Calculations on a free-standing 2D crystal of VSe5 (Cmcm) (thickness 1 layer) with HSE06+D3(BJ) yield a largest spin moment on one atom of 1.391 μB.
Calculations on Na15PbLi16S16 (I4mm) with DFT (LDA) yield a largest spin moment on one atom of 0.166 μB.
Calculations on a free-standing 2D crystal of VTeI (P21/m) (layer count 2) with MVS yield a largest spin moment on one atom of 2.085 μB.
With DFT-HSE06, we obtain for Mo2CoRh5 (Amm2) (remark: doubtful) a largest spin moment on one atom of 2.224 μB.
Calculations on Ba3Rh2BiO9 (P-3m1) with TM yield a largest spin moment on one atom of 0.852 μB.
Calculations on SrCuCo2F8 (Cmmm) with PBEsol+U yield a largest spin moment on one atom of 2.793 μB.
With r2SCAN+rVV10, we obtain for MnNi3(0001) (P63/mmc) (6.1 Å slab) a largest spin moment on one atom of 3.920 μB.
With DFT-r2SCAN, we obtain for CrSbSe(001) (P213) (9.4 Å slab) a largest spin moment on one atom of 3.292 μB.